Calculations on Si on Hf's site next to interstitial Cu in monoclinic HfO2 (P21/c) (charge +1) with DFT-r2SCAN (remark: such values missed their lab check) yield an initial-state O 1s binding-energy shift from the perfect crystal (one atom 1.6 Å from the defect's centre, the lower in value of 2 sorts there) of 0.69 eV, an initial-state O 1s binding-energy shift from the perfect crystal (one atom 1.6 Å from the defect's centre, the higher in value of 2 sorts there) of 0.80 eV, an initial-state O 1s binding-energy shift from the perfect crystal (one atom 2.1 Å from the defect's centre) of 0.22 eV, an initial-state O 1s binding-energy shift from the perfect crystal (one atom 2.4 Å from the defect's centre) of 0.48 eV, an initial-state O 1s binding-energy shift from the perfect crystal (one atom 2.6 Å from the defect's centre, the lower in value of 2 sorts there) of -0.46 eV and an initial-state O 1s binding-energy shift from the perfect crystal (one atom 2.6 Å from the defect's centre, the higher in value of 2 sorts there) of 0.49 eV.
With r2SCAN+rVV10, we obtain for the etch step (*O)2SiF2 + HF(g) + NH3(g) → (*O)SiF3 + *OH + NH3(g) (HF breaking the Si-O back bond, with NH3 as the proton's relay; once the site has reacted with 1 HF) on α-cristobalite SiO2 (101) slab, NH2 coverage 4.9 nm⁻² (1.63 nm² cell) (remark: the saddle covers only part of the step; the surface is metastable, as it has a lower form; so low a frequency is only rough) a lower bound on the transition state's imaginary frequency of 132 cm-1.
Calculations on the band of the O-H stretch of weakly hydrogen-bonded OH bonded to Ga (one mode per cell) at the reacting site after the step O-H* + AlMe3 → O-AlMe2* + CH4 on amorphous InGaZnO4 slab bearing 6.9 OH per square nanometer of surface (1.2 nm² cell) with rev-vdW-DF2 (remark: not checked against measurements; one small patch, and a learned potential made the glass; the product may have lower forms) yield an infrared intensity (per cell, field normal to the surface) of 15 km/mol.
With DD-PBE0 on HSE06 geometries, we obtain for F_O–Ga_Al in θ-Al2O3 (charge 0, spin 1/2, on the Al site with 4 O at a mean 1.77 Å and the O site with 3 Al at a mean 1.83 Å, about Cs symmetry, nucleus: Al with 6 O at 1.82 to 2.02 Å, 3.25 Å from the atom with the most spin, mean of 2 alike) (remark: this charge is never the stable one; the isotropic part lacks core polarization) an isotropic ²⁷Al hyperfine coupling a of 19.8 MHz and an axial ²⁷Al hyperfine coupling b (A∥ = a + 2b) of 1.09 MHz.
With rev-vdW-DF2//r2SCAN+rVV10, we obtain for the reaction SiH3(NiPr2) → SiH3* + NiPr2* (dissociative adsorption) on bare AlN(10-10) facet (0.93 nm² cell) (remark: not checked against measurements) an adsorption energy before reaction (negative if bound) of -1.43 eV, a reaction energy (from the separated reactants to the product) of -2.00 eV and a reaction energy (from the separated reactants to the product, at the best site found) of -2.79 eV.
With r2SCAN ΔSCF on r2SCAN+rVV10 geometries, we obtain for a Ge atom (in GeH3; bonded to 3 H, and to O of the surface) of reacted GeH4 (split into GeH3 (on O) and H (on Ga)) on bare (010) face of beta-Ga2O3 (coverage 0.73 per nm²) (remark: not checked against measurements; the surface is metastable, as it has a lower form; a 3p hole stands in for the 3d one; other products may be lower) a core-level Ge 3d5/2 binding-energy shift (relative to Ge bonded to 4 H in gaseous GeH4) of 0.14 eV, an initial-state part of the Ge 3d5/2 shift (relative to Ge bonded to 4 H in gaseous GeH4) of 1.60 eV and a final-state (screening) part of the Ge 3d5/2 shift (relative to Ge bonded to 4 H in gaseous GeH4) of -1.46 eV.
Calculations on Ru(C2H5)Cp(CO)2 adsorbed on Ru(0001) precovered with 7.5 NH per nm² (1.59 nm² cell) with rev-vdW-DF2 (remark: this method missed its lab check on clean surfaces; the layer has a lower arrangement that the search missed) yield a change in adsorption energy from the clean surface (positive if weaker) of 0.82 eV.